r2SCAN predicts that ScMgCuS3 [P21/m, #11] has an electron density of states mass of 0.82 m_e, an effective density of conduction states at 300 K of 1.9e+19 per cm³, a distance to the next conduction band of 0.32 eV, a hole mass of 0.89 m_e, a hole density of states mass of 2.4 m_e and an effective density of valence states at 300 K of 9.3e+19 per cm³.
r2SCAN+rVV10 gives BiAg2Cs4Sb [Amm2, #38] an electron density of states mass of 0.78 m_e, an effective density of conduction states at 300 K of 1.7e+19 per cm³, a distance to the next conduction band of 0.03 eV, a hole mass of 2.7 m_e, a hole density of states mass of 3.3 m_e and an effective density of valence states at 300 K of 1.5e+20 per cm³.
r2SCAN+U predicts that NiBaF5 [Immm, #71] has an electron density of states mass of 18 m_e, an effective density of conduction states at 300 K of 1.9e+21 per cm³, a distance to the next conduction band of its spin of 1.44 eV, a hole mass of 2.1 m_e, a hole density of states mass of 10 m_e and an effective density of valence states at 300 K of 8.2e+20 per cm³.
r2SCAN gives Tm2SrO4 [Pnma, #62] an electron density of states mass of 0.77 m_e, an effective density of conduction states at 300 K of 1.7e+19 per cm³, a distance to the next conduction band of 0.41 eV, a hole mass of 2.5 m_e, a hole density of states mass of 2.6 m_e and an effective density of valence states at 300 K of 1e+20 per cm³.
r2SCAN gives Gd2Cu2O2SeS [P4mm] an electron density of states mass of 0.25 m_e, an effective density of conduction states at 300 K of 3.1e+18 per cm³, a distance to the next conduction band of its spin of 0.30 eV, a distance to the conduction bottom of the other spin of 0.11 eV, a hole mass of 0.99 m_e and a hole density of states mass of 2.4 m_e.
r2SCAN+rVV10 gives oxammite ((NH4)2C2O4·H2O) an electron density of states mass of 1.9 m_e, an effective density of conduction states at 300 K of 6.5e+19 per cm³, a distance to the next conduction band of 0.07 eV, a hole mass of 7.1 m_e, a hole density of states mass of 9.8 m_e and an effective density of valence states at 300 K of 7.6e+20 per cm³.
r2SCAN+U predicts that MgCrV(PO4)2F2 [P-1] has an electron density of states mass of 8.7 m_e, an effective density of conduction states at 300 K of 6.4e+20 per cm³, a distance to the next conduction band of its spin of 0.33 eV, a hole mass of 8.5 m_e, a hole density of states mass of 7.7 m_e and an effective density of valence states at 300 K of 5.4e+20 per cm³.
r2SCAN+rVV10 predicts that MnCa2BaSe4 [Cmcm, #63] has an electron density of states mass of 0.71 m_e, an effective density of conduction states at 300 K of 1.5e+19 per cm³, a distance to the next conduction band of its spin of 0.13 eV, a hole mass of 1.5 m_e, a hole density of states mass of 2.6 m_e and an effective density of valence states at 300 K of 1e+20 per cm³.